Calculated properties

Crystal; Symmetry; Theory; C_abs/V of a small sphere in water (400–700 nm) [μm²/μm³]; C_abs/V of a small sphere in water (700–1350 nm) [μm²/μm³]
ZrPd9Ga2; P4/mmm; DFT (r2SCAN); 12; 3.8
CuAg4Ga2; Cmmm; DFT (r2SCAN); 18; 3.0
Pd2Ag4Au3; C2/m; DFT (r2SCAN); 25; 5.0
Mo2NiRh6; C2/m; DFT (r2SCAN); 6.2; 2.2
InSn3; P-6m2; DFT (r2SCAN); 3.9; 0.84
PtAu6Zn; I4/mmm; DFT (r2SCAN); 23; 4.8
InSb2Te; C2/m; r2SCAN+rVV10; 9.4; 2.1
Mg5Si3; I4/mcm; DFT (r2SCAN); 8.2; 4.7
SrAgTe2S4; I-42m; DFT (r2SCAN); 25; 9.8
B2 ZrCu; -; DFT (r2SCAN); 21; 6.1
Sc2HfN3; P-3m1; DFT (r2SCAN); 20; 23
MgFeRhPt; F-43m; DFT (r2SCAN); 12; 5.0
Y8P3NTe4; R-3m; DFT (r2SCAN); 11; 12
La4PtGa12; Im-3m; DFT (r2SCAN); 13; 3.6
Sr-122; I4/mmm; DFT (r2SCAN); 16; 2.8
ScNbGaC; P-6m2; DFT (r2SCAN); 15; 4.0
Zr10Si7; P-31m; DFT (r2SCAN); 14; 5.8
SrRu2Si2; Fddd; DFT (r2SCAN); 15; 7.0
Hf4WZn3; P4/mmm; DFT (r2SCAN); 12; 5.4
YAu3Zn3; R-3; DFT (r2SCAN); 14; 4.1
Ti6Sn2C; P-3m1; DFT (r2SCAN); 15; 5.8
Sc4In2CN; P-3m1; DFT (r2SCAN); 21; 6.1
Cu2Ag5; C2/m; DFT (r2SCAN); 38; 0.62
MgZr3N; C2/m; DFT (r2SCAN); 17; 5.2